When a 3-atom titanium nucleus on the surface of monolayer WS$_{2}$ (lowest form found, unreacted with the surface) is calculated with rev-vdW-DF2 (remark: the same calculation in r2SCAN+rVV10 missed its lab check; the intact adatom is only metastable; rests on an intact structure that is metastable against reacting with the surface), the cluster binding energy per atom vs. separated adatoms on the surface (positive = bound) is 1.59 eV and the dissociation energy for loss of one atom as an isolated adatom is 3.25 eV.
We ran optB86b-vdW on r2SCAN geometries on $\mathrm{Bi_{Ti}}$ in hexagonal Ti$_{5}$Si$_{3}$ (P6$_{3}$/mcm) (the lowest of the inequivalent sites) (remark: not checked against measurements) and found that its dissolution energy of Bi with elemental bulk Bi and Ti as reference states is 3.28 eV.
When Ti(N(CH3)2)2Cl2 adsorbed on Si/Ti-terminated C54-TiSi2(131) (axes a < b < c) is calculated with detailed balance with unit sticking on rev-vdW-DF2 (remark: this method missed its lab check on binding energies), the log10 of the thermal desorption rate constant k$_{des}$ in s⁻¹ at 200 °C is -12.9, the log10 of the thermal desorption rate constant k$_{des}$ in s⁻¹ at 300 °C is -6.9 and the log10 of the thermal desorption rate constant k$_{des}$ in s⁻¹ at 400 °C is -2.7.
We ran PBEsol on rescaled r2SCAN geometries on hydrogen interstitial migration in hexagonal Ti$_{3}$SiC$_{2}$ (P6$_{3}$/mmc) (remark: not checked against measurements) and found that its migration barrier for 3D diffusion without ZPE correction is 1.26 eV and its energy barrier to diffusion in 3D with zero-point vibrational energy from r2SCAN is 1.42 eV.
When the gas-phase reaction NiCl$_{2}$ + CH$_{3}$SH → Ni(CH$_{3}$S)Cl + HCl is calculated with collision-limit rate theory on PBE0-D3(BJ)//ωB97X-D3(BJ) (remark: the same calculation in ωB97M-V missed its lab check on rates; no saddle was found, and the real rate may be far lower), the log10 of an upper limit on the rate constant (cm³ molecule⁻¹ s⁻¹) at 100 °C in the high-pressure limit is -12.8, the log10 of an upper limit on the rate constant (cm³ molecule⁻¹ s⁻¹) at 200 °C in the high-pressure limit is -12.0, the log10 of an upper limit on the rate constant (cm³ molecule⁻¹ s⁻¹) at 300 °C in the high-pressure limit is -11.4 and the log10 of an upper limit on the rate constant (cm³ molecule⁻¹ s⁻¹) at 400 °C in the high-pressure limit is -11.1.
When the reaction Si-O + NH3 → Si-NH2 + H-O of one molecule with one Si-O bond in amorphous ZrSiO4 (at the bond with the lowest transition state found) is calculated with r2SCAN+rVV10 (remark: barely checked against measurements; a learned potential made the glass; probably about 0.2 eV too low, to judge by coupled cluster on molecules; the search is unsure in glasses with a metal; a higher saddle may lie on the way; includes the molecule's move from another atom, where it may react more easily), the E$_{a}$ (from the molecule's lowest state next to the bond) is 1.17 eV.
We ran LAK on r2SCAN geometries on a Ga atom (bonded to 5 O at 1.86 to 1.99 Å) in amorphous In-Ga oxide (In:Ga = 1:1) (defect-free, quenched sample 6) (remark: such values missed their lab check; a learned potential made the glass) and found that its ⁷¹Ga C_Q is 23.0 MHz.
When $\mathrm{B_{Si}}$-$\mathrm{H_{i}}$ in hafnon (HfSiO$_{4}$) (charge +1, spin 1/2, about C1 symmetry, nucleus: O with 1 B at 1.41 Å and 2 Hf at 2.17 to 2.28 Å, 2.44 Å from the atom with the most spin) is calculated with r2SCAN on HSE06 geometries, the eQV_zz/h at the ¹⁷O nucleus is -3.69 MHz and the atomic spin population (Voronoi partitioning) is 0.106 electrons.
We ran optB86b-vdW on r2SCAN geometries on Rh migration by the vacancy mechanism in TiB2 (P6/mmm) (on Ti's site, paired with a vacancy of Ti, rich limits set by the pure elements or spontaneous vacancies, ignoring other compounds) (remark: the same calculation in r2SCAN missed its lab check; may not be converged with the cell's size; diffusion in real samples may be far faster) and found that its activation energy of diffusion with equilibrium vacancies, Ti-rich is 10.04 eV and its activation energy of diffusion with equilibrium vacancies, B-rich is 6.75 eV.
When a free-standing 1.24 nm thick (111) film of cubic NiSi$_{2}$ (Fm$\bar{3}$m) (12 atomic layers, both faces Si-terminated and cut 0.78 Å above the next Ni layer, with 8 N atoms/nm² adsorbed in an ordered layer on the top face) is calculated with RPBE on rescaled r2SCAN geometries, the DOS(E$_{F}$) normalised by the number of atoms in the conductor is 0.243 states/(eV atom).
When $\mathrm{As_{O}}$ in wurtzite ZnO (P6$_{3}$mc) (net spin 0 μB at charge +3 and 1 μB at charge +2) is calculated with DFT-HSE06 (remark: it has rearranged away from the named sites; the same atoms are lower as another defect; a lower electronic state was found; one charge is never the lowest (negative U); one vibration describes it poorly; from an extrapolated curve; such barriers missed their lab check, and real ones can be far lower), the classical barrier for electron capture at charge state +3 (configuration-coordinate diagram) is 0.17 eV, the Marcus electron-capture barrier, q = +3 is 0.05 eV and the Marcus barrier for hole capture in charge state +2 is 0.04 eV.
We ran ωB97M-V/SMD//B3LYP-D4 on the second transition state in the aqueous cleavage of the Si-N bond of Si(NHSiH3)2(NH2)-NH2 (a cluster model of silicon nitride) by F⁻ with NH4⁺ (3 further explicit waters, etchant at 1 mol/L, its parts already together, associative path; at this point: Si-N breaks) and found that its Si–N(leaving group) Wiberg bond index is 0.12, its IAO atomic charge at the Si centre is 1.81 e and its charge of the departing N atom in the intrinsic atomic orbital basis is -0.84 e.
When the abstraction reaction Zn(CH$_{3}$)$_{2}$ + Cl → Zn(CH$_{2}$)(CH$_{3}$) + HCl in the gas phase is calculated with ωB97M-V//ωB97X-D3(BJ), the Δ$_{r}$H(298 K) is -11.9 kJ/mol, the Δ$_{r}$G(100 °C, 1 bar) is -22.9 kJ/mol, the Δ$_{r}$G(200 °C, 1 bar) is -26.1 kJ/mol, the Δ$_{r}$G(300 °C, 1 bar) is -29.3 kJ/mol and the Δ$_{r}$G(400 °C, 1 bar) is -32.5 kJ/mol.
We ran rev-vdW-DF2 on the reaction W(CH3)* → W* + CH3* on Si-terminated tetragonal WSi2(112) precovered with 4.8 CH per nm² (1.24 nm² cell) (remark: this method missed its lab check on clean surfaces' barriers; the surface itself rearranges; only an estimate, as no saddle converged) and found that its activation energy from the adsorbed reactant is 1.38 eV and its coverage-induced shift of the transition-state energy from its clean-surface value, both relative to the gas phase is 0.90 eV.
When a single Os adatom on monolayer MoTe$_{2}$ is calculated with transition-state theory on rev-vdW-DF2 with r2SCAN+rVV10's prefactor (remark: the same calculation in r2SCAN+rVV10 missed its lab check on barriers; the adatom is metastable, as it's lower once it enters or rearranges the surface), the surface-diffusion hop rate per path, lowest-barrier direction, 25 °C is 2.1e-11 s⁻¹, the surface-diffusion hop rate per path, lowest-barrier direction, 100 °C is 1.1e-06 s⁻¹, the surface-diffusion hop rate per path, lowest-barrier direction, 250 °C is 0.27 s⁻¹ and the surface-diffusion hop rate per path, lowest-barrier direction, 400 °C is 270 s⁻¹.
We ran DFT-r2SCAN on an O atom (bonded to 2 Ga and 1 Zn; 2.57 Å from the defect) at an O vacancy with one H 3.9 Å away (charge -1; as H on metal; the missing O was bonded to 1 In, 2 Ga and 1 Zn; the metals nearest to the vacant site are Zn at 1.5 Å, Ga at 1.8 Å, Ga at 2.1 Å, Zn at 2.6 Å and In at 3.6 Å) in amorphous oxide with a metal composition of In:Ga:Zn = 2:3:1 (remark: such values missed their lab check; a learned potential made the glass; metals trap two of the electrons, and in HSE06 such forms are almost never as stable as charge +1; the sign means little, as η is near 1) and found that its ¹⁷O C_Q is 3.16 MHz and its electric-field-gradient (EFG) asymmetry η is 1.
We ran r2SCAN+rVV10 on a freestanding (100)-oriented antipolar Pbca HfO$_{2}$ thin film with a thickness of 6 cation layers (indexed on a 10.0 × 5.2 × 5.0 Å cell, with 2 NH3 taken up on each face per 26 Å² cell) (remark: not checked against measurements) and found that its bulk-referenced out-of-plane strain between cation planes 1 and 2 (labeled from the surface, two-face average) is -1.5 % and its bulk-referenced out-of-plane strain between cation planes 3 and 4 (labeled from the surface, two-face average) is -0.2 %.
When a threefold-coordinated Ge with a dangling bond, bonded to two Ge and one Si, near the interface of SiO$_{2}$ on strain-relaxed Si$_{0.25}$Ge$_{0.75}$(001) (0.5 Å into the Si0.25Ge0.75 from interface 2, total charge 0, reaction: Ge• + NH3 → Ge-NH2 + H) is calculated with HISS + transition-state theory with a kT/h prefactor (remark: one path at one site in one model; the bonds that change differ from those named; the released atom ends up bonded, not free; an end point may not be fully relaxed; not checked against measurements), the base-10 logarithm of the reverse rate constant (s⁻¹) including zero-point energy at 125 °C is 5.8 and the base-10 logarithm of the reverse rate constant (s⁻¹) including zero-point energy at 400 °C is 9.0.
We ran DFT-HSE06 on Cd on Ga's site next to Zn on Ga's site in zinc-blende GaP (F-43m) (charge -1, spin 1/2, about Cs symmetry) and found that its net unpaired spin on all cadmium atoms combined is 0.05 electrons, its net unpaired spin on all gallium atoms combined is 0.05 electrons, its net unpaired spin on all phosphorus atoms combined is 0.88 electrons and its net unpaired spin on all zinc atoms combined is 0.03 electrons.
We ran DFT-r2SCAN on an O atom (bonded to 4 In; 2.52 Å from the defect) at interstitial H (charge -1; as H on metal; nearest metals In at 1.8 Å, Ga at 2.1 Å, In at 2.7 Å, In at 2.9 Å and In at 3.3 Å) in amorphous In-Ga oxide (In:Ga = 3:1) (remark: not checked against measurements; a learned potential made the glass; usually not the lowest form at this charge; without the cell's charged background, about 0.2 eV higher per unit of positive charge; with the core hole its sign may differ) and found that its initial-state O 1s core-level binding energy shift relative to the O average in the defect-free film is -0.29 eV and its O 1s BE shift (initial state only, same atom, defective minus pristine) is -0.42 eV.
We ran r2SCAN with half a core hole on an O atom (neighbours In at 2.15 Å (which has 6 O), In at 2.17 Å (5 O), In at 2.28 Å (6 O), In at 2.37 Å (5 O); 2.5 Å from the defect) at an O vacancy (charge +2; the missing O was bonded to 3 In; nearest metals In at 2.3 Å, In at 2.7 Å, In at 2.8 Å, Zn at 2.9 Å and Zn at 3.0 Å) in amorphous In-Zn oxide (In:Zn = 2:1) (1 eV broadening, energy scale calibrated to ZnO's measured peak) (remark: such values missed their lab check; a learned potential made the glass; includes a lasting rearrangement of the glass) and found that its oxygen K-edge photoabsorption onset (defined by σ reaching 0.25 Mb) is 530.89 eV, its O K-edge absorption centroid position in the 528–548 eV window is 538.20 eV, its position of the 1st of 3 absorption peaks at the O K edge is 533.6 eV, its position of the 2nd of 3 oxygen K-edge absorption peaks is 537.2 eV and its energy of the 3rd of 3 absorption maxima at the oxygen K edge is 539.5 eV.
We ran r2SCAN + transition-state theory with a kT/h prefactor on a regular O atom near the interface of SiO2 on Si0.5Ge0.5(001) strained to Si (0.3 Å into the Si0.5Ge0.5 from interface 1, total charge +1, reaction: H in a bond of the channel → H on the interface's O) (remark: one path at one site in one model; more than one step, with one saddle converged; not checked against measurements) and found that its base-10 logarithm of the zero-point-corrected forward rate in s⁻¹ at 125 °C is -7.3, its base-10 logarithm of the zero-point-corrected forward rate in s⁻¹ at 400 °C is 1.2, its base-10 logarithm of the reverse rate constant (s⁻¹) including zero-point energy at 125 °C is -2.4 and its base-10 logarithm of the reverse rate constant (s⁻¹) including zero-point energy at 400 °C is 4.1.
When one impact of a neutral 35 eV Ar atom on Cl-terminated Si$_{0.5}$Ge$_{0.5}$(100)-(2×1) (one Cl per dimer atom) (incident along the normal, aimed at a point 0.1 Å from the highest Si atom, on a line that passes 0.64 Å from Cl 1.9 Å above the top and 0.10 Å from Si at the top, slab at 0 K, at the moment of the greatest force on the projectile) is calculated with r2SCAN molecular dynamics (remark: the slab is thin for this impact; one trajectory, not a mean), the projectile depth d below the host's uppermost atom (d < 0 above it) is -3.00 Å.
We ran HSE06-D3(BJ) on r2SCAN+rVV10 geometries on an antiparallel bilayer of GaSe-type AlSe midway between AbbA BaaB and AbbA CbbC stacking (sites lettered from the bottom, anions in capitals) (remark: not checked against measurements; sensitive to the layer spacing, which this method didn't relax) and found that its stacking energy relative to AbbA BaaB is 18.64 meV per unit cell.
When Mo((CH3)3CN)2Cl2 adsorbed on Mo(110) precovered with 14.3 Al per nm² (1.75 nm² cell) is calculated with rev-vdW-DF2 (remark: this method missed its lab check on clean surfaces; an adsorbed state may be short-lived; it may split as it lands), the E$_{ads}$ (negative if bound) is -2.57 eV.
When the ligand transfer F* + Hacac → acac* + HF, which hands acac to a top In atom (originally bonded to 3 O and 3 F) on fluorinated bixbyite In$_{2}$O$_{3}$(111), F areal density 3.4 × 10¹⁴ cm⁻² (1.78 nm² cell) is calculated with r2SCAN+rVV10 (remark: not checked against measurements; the ligand ends on another atom), the ΔE$_{r}$ from isolated reactants to desorbed products is -0.24 eV.
When the etch step (*Ge)SiBr3 + HBr(g) → *GeH + SiBr4(g) (HBr breaking the last Si-Ge back bond) on Ge(111), with one H on each top Ge atom (1.25 nm² cell) is calculated with r2SCAN+rVV10 (remark: not checked against measurements), the ΔE$_{ads}$ prior to reaction (< 0 when bound) is -0.23 eV and the relative energy of the separated products (separated reactants = 0) is -0.20 eV.
We ran LAK with a full core hole on r2SCAN geometries on an O atom (neighbours Ga at 1.79 Å (which has 4 O), Ga at 1.87 Å (5 O), Ga at 1.99 Å (6 O)) in a-Ga$_{2}$O$_{3}$ (defect-free, quenched sample 6, 1 eV broadening, energy scale calibrated to ZnO's measured peak) (remark: not checked against measurements; a learned potential made the glass) and found that its cross section at the 1st of 2 maxima in the O K-edge NEXAFS spectrum is 1.12 Mb and its absolute height of the 2nd of 2 peaks in the oxygen K-edge absorption spectrum is 0.81 Mb.
We ran DFT-r2SCAN on an O atom (neighbours Ga at 1.84 Å (which has 4 O), In at 2.19 Å (5 O), In at 2.44 Å (5 O), In at 2.44 Å (6 O); 2.33 Å from the defect) at an O vacancy (charge 0; the missing O was bonded to 2 In and 2 Ga; nearest metals Ga at 1.6 Å, In at 2.1 Å, Ga at 2.2 Å, In at 2.4 Å and Ga at 3.4 Å) in amorphous In-Ga oxide (In:Ga = 2:1) (remark: such values missed their lab check; a learned potential made the glass; the structure isn't a minimum in HSE06; the sign means little, as η is near 1) and found that its ¹⁷O C_Q is 2.73 MHz and its electric-field-gradient (EFG) asymmetry η is 0.97.
We ran HISS on near-interface H interstitial in Al$_{2}$O$_{3}$/Ge(001) (0.0 Å into the amorphous Al2O3 from interface 2, the lower (001) face of Ge against Al2O3, bonded to 1 O at charge +1, bonded to 1 Ge at charge -1, Fermi level at the VBM of Ge, against H2 molecules) (remark: one site in one model; its depth differs with its charge; not checked against measurements) and found that its ΔE$_{f}$, charge state -1 is 1.14 eV.
We ran r2SCAN ΔSCF on r2SCAN+rVV10 geometries on a Ta atom (bonded to 5 N) of intact adsorbed Ta(NMe2)5 on bare (010) surface of NiSi (space group Pnma, b < a and b < c) (coverage 0.44 per nm²) (remark: not checked against measurements; the thin slab distorts; the surface is metastable, as it has a lower form; at best metastable, as a reacted form is lower; less sure for a transition metal in a compound) and found that its core-level Ta 4f7/2 binding-energy shift (relative to Ta bonded to 5 N in gaseous Ta(NMe2)5, after adding the adsorbate-free surface's work function) is 0.50 eV, its initial-state part of the Ta 4f7/2 shift (relative to Ta bonded to 5 N in gaseous Ta(NMe2)5, after adding the adsorbate-free surface's work function) is 2.91 eV and its final-state (screening) part of the Ta 4f7/2 shift (relative to Ta bonded to 5 N in gaseous Ta(NMe2)5, after adding the adsorbate-free surface's work function) is -2.41 eV.
We ran ωB97X-D3(BJ) on the gas-phase oxidative addition Ru(CH3)Cp(CO) + CH3OH → RuH(CH3O)(CH3)Cp(CO) (remark: the path may end in a higher isomer of the product) and found that its internuclear distance R(O-H) of the ruptured bond in the reaction product is 3.29 Å, its O–H Mayer bond order in the product (broken bond) is 0.00, its newly formed Ru–O bond distance in the product is 2.03 Å, its Ru–O Mayer bond order in the product (new bond) is 0.74, its newly formed Ru–H bond distance in the product is 1.56 Å and its Ru–H Mayer bond order in the product (new bond) is 0.77.